gaseous Zr(NMe2)4, name: tetrakis(dimethylamido)zirconium (TDMAZ) by B2GP-PLYP-D3(BJ)//ωB97X-D3(BJ) (remark: not checked against measurements; the ion is at best metastable) -> adiabatic electron affinity (EA_a) -0.56 eV, VDE (anion) 0.06 eV
gaseous GeH2(PMe3), name: dihydrido(trimethylphosphine)germanium by CCSD(T)//ωB97X-D3(BJ) (remark: not checked against measurements; the ion is at best metastable; a dipole-bound anion wouldn't show in this basis) -> adiabatic EA with the anion optimized to a complex of weakly interacting fragments -0.13 eV
gaseous CuI, name: copper monoiodide by CCSD(T)//ωB97X-D3(BJ) (remark: not checked against measurements) -> adiabatic electron affinity (EA_a) 1.40 eV
gaseous BH(OH2), name: aquahydridoboron by PBE0-D3(BJ)//ωB97X-D3(BJ) (remark: not checked against measurements; a structure keeps a stray imaginary mode; the neutral has a lower form; more diffuse functions might bind the anion more) -> adiabatic EA with the anion optimized to a complex of weakly interacting fragments 3.71 eV
gaseous ZrCpBr, name: bromo(cyclopentadienyl)zirconium by ωB97M-V//ωB97X-D3(BJ) (remark: not checked against measurements; a ground state's spin is unsure) -> adiabatic electron affinity (EA_a) 0.75 eV, VDE (anion) 0.77 eV
gaseous HOSFO by ωB97M-V//ωB97X-D3(BJ) (remark: not checked against measurements) -> adiabatic EA with the anion optimized to a complex of weakly interacting fragments 2.05 eV
gaseous CF3O, name: trifluoromethoxy radical by ωB97M-V//ωB97X-D3(BJ) -> adiabatic electron affinity (EA_a) 4.44 eV
gaseous Ti, name: titanium atom by ωB97M-V//ωB97X-D3(BJ) (remark: not checked against measurements; a ground state's spin is unsure) -> adiabatic electron affinity (EA_a) 0.06 eV
gaseous Ru(CO)4(PH3), name: tetracarbonyl(phosphine)ruthenium by PBE0-D3(BJ)//ωB97X-D3(BJ) (remark: not checked against measurements; the ion is at best metastable) -> adiabatic electron affinity (EA_a) 0.52 eV, VDE (anion) 1.77 eV
gaseous CF2CBr by ωB97M-V//ωB97X-D3(BJ) (remark: not checked against measurements) -> adiabatic electron affinity (EA_a) 2.60 eV
gaseous SFCl, name: chlorofluorosulfur by r2SCAN-D4//ωB97X-D3(BJ) (remark: this method's mean absolute error is over its lab check's limit) -> adiabatic electron affinity (EA_a) 2.00 eV
gaseous Cu(NH3), name: amminecopper by CCSD(T)//ωB97X-D3(BJ) (remark: not checked against measurements; the ion is at best metastable) -> adiabatic electron affinity (EA_a) 0.46 eV, VDE (anion) 0.52 eV
gaseous AlMe2I, name: iododimethylaluminium by ωB97M-V//ωB97X-D3(BJ) (remark: not checked against measurements) -> adiabatic electron affinity (EA_a) 0.47 eV, VDE (anion) 1.39 eV
gaseous AlF2(CO), name: carbonyldifluoroaluminium by ωB97M-V//ωB97X-D3(BJ) (remark: not checked against measurements) -> adiabatic EA with the anion optimized to a complex of weakly interacting fragments 1.88 eV
gaseous AlHMe2, name: hydridodimethylaluminium (DMAH) by B2GP-PLYP-D3(BJ)//ωB97X-D3(BJ) (remark: not checked against measurements; the ion is at best metastable) -> adiabatic electron affinity (EA_a) -0.04 eV, VDE (anion) 0.64 eV
gaseous TiF3(NH3), name: amminetrifluorotitanium by r2SCAN-D4//ωB97X-D3(BJ) (remark: not checked against measurements; a ground state's spin is unsure) -> adiabatic EA with the anion optimized to a complex of weakly interacting fragments 0.25 eV, VDE (anion optimizes to a loose complex of fragments) 1.37 eV
gaseous NiS, name: nickel monosulfide by PBE0-D3(BJ)//ωB97X-D3(BJ) (remark: not checked against measurements; a ground state's spin is unsure) -> adiabatic electron affinity (EA_a) 1.72 eV
gaseous AlH3(OMe2), name: (dimethyl ether)trihydridoaluminium by r2SCAN-D4//ωB97X-D3(BJ) (remark: not checked against measurements; the ion is at best metastable; a dipole-bound anion wouldn't show in this basis) -> adiabatic EA with the anion optimized to a complex of weakly interacting fragments -0.25 eV
gaseous CF3CH2OCF2 by ωB97M-V//ωB97X-D3(BJ) (remark: not checked against measurements) -> adiabatic electron affinity (EA_a) 1.84 eV
gaseous LaF2, name: lanthanum difluoride by B2GP-PLYP-D3(BJ)//ωB97X-D3(BJ) (remark: not checked against measurements; the ion may have a lower form) -> adiabatic electron affinity (EA_a) 0.93 eV, VDE (anion) 1.03 eV
gaseous CF3OH, name: trifluoromethanol by B2GP-PLYP-D3(BJ)//ωB97X-D3(BJ) (remark: not checked against measurements) -> adiabatic EA with the anion optimized to a complex of weakly interacting fragments 0.77 eV, VDE (anion optimizes to a loose complex of fragments) 3.03 eV
gaseous AlH2Me, name: dihydrido(methyl)aluminium by ωB97M-V//ωB97X-D3(BJ) (remark: not checked against measurements) -> adiabatic electron affinity (EA_a) 0.05 eV, VDE (anion) 0.69 eV
gaseous CF2CF2CN by ωB97M-V//ωB97X-D3(BJ) (remark: not checked against measurements) -> adiabatic electron affinity (EA_a) 2.38 eV
gaseous Si(OMe)(OEt), name: ethoxo(methoxo)silicon by ωB97M-V//ωB97X-D3(BJ) (remark: not checked against measurements; more diffuse functions might bind the anion more; the ion is at best metastable) -> adiabatic electron affinity (EA_a) -0.31 eV, VDE (anion) 0.00 eV